Simulation summary

We ran r²SCAN on tetragonal Sc2 Sn1 Zr1 in P4/mmm, No. 123 and found that its permittivity at 633 nm (ε1) is 1.1 and its permittivity at 633 nm (ε2) is 12. When hexagonal In2 Mg4 Pt1 Rh1 in P$\bar{6}$m2, No. 187 is calculated with r²SCAN, the electrons per atom (filled shells, Rh 4d) is 8.8, the band centre from the Fermi level (filled shells, Rh 4d) is -2.11 eV, the electrons per atom (filled shells, Pt 5d) is 9.3, the band centre from the Fermi level (filled shells, Pt 5d) is -3.48 eV, the electrons per atom (filled shells, In 5s) is 1.4 and the band centre from the Fermi level (filled shells, In 5s) is -5.88 eV.